Simulation summary

1. Zn3InSe3S in P4/mmm: PBEsol (remark: doubtful: the cell and its end members may not have kept one structure) energy of mixing from In4Se3S and Zn4Se3S in the Pm-3m structure -10.12 meV/atom